Calculated properties

compound  space group  system  theory  result
Sc₂InN₃  -  (001)-oriented film, roughly 10 Å in thickness, corresponding to a {110} face of the cubic parent  PBEsol  a-axis lattice constant 3.215 Å; b-axis lattice constant 4.531 Å; mean nearest-neighbor separation 2.140 Å; thickness d from the bottommost to the topmost atom 8.064 Å
zinc-blende ScN  -  Mg atom occupying a Sc lattice site, dopant: Mg, 3.7%  PBEsol  a-axis lattice constant 4.837 Å; avg. dopant–NN distance (4 neighbors) 2.136 Å; volume change per atom -0.130 %
GeS  -  As atom occupying a S lattice site in a sheet, substitution level 1/16  PBEsol  a-axis lattice constant 3.731 Å; b-axis lattice constant 3.967 Å; thickness d from the bottommost to the topmost atom 2.768 Å; avg. dopant–NN distance (3 neighbors) 2.610 Å; relative change in area per atom -0.942 %
Pt₂Pd₂GeSi₃  Pm  Bi atom occupying a Si lattice site (site 3 of 3), doped with 8.33% bismuth, biaxially strained by -1.6% in the ordered crystal's own (001) plane  PBEsol  a-axis lattice constant 5.511 Å; b-axis lattice constant 3.520 Å; lattice parameter c 6.320 Å; avg. dopant–NN distance (8 neighbors) 2.830 Å; volume change per atom 3.248 %
SnGe₂SiO₈  C2/m  -  LDA  a-axis lattice constant 8.699 Å; b-axis lattice constant 5.823 Å; lattice parameter c 4.439 Å
PbSiGe₂  P3m1  -  PBEsol  a-axis lattice constant 4.168 Å; lattice parameter c 6.918 Å; mass per unit volume 6.072 g cm⁻³; mean nearest-neighbor separation 2.491 Å; shortest nearest-neighbor distance 2.413 Å
MnBiInTe₄  R3m  -  PBE+D3(BJ)  a-axis lattice constant 4.196 Å; lattice parameter c 40.16 Å; mass per unit volume 7.233 g cm⁻³; mean nearest-neighbor separation 2.910 Å; mean spacing of neighbouring layers 13.39 Å
Ga₄PAsSb₂  Cm  -  PBEsol  a-axis lattice constant 13.63 Å; b-axis lattice constant 4.126 Å; lattice parameter c 7.140 Å; mass per unit volume 5.278 g cm⁻³; mean nearest-neighbor separation 2.460 Å; conventional-cell β 100.1 deg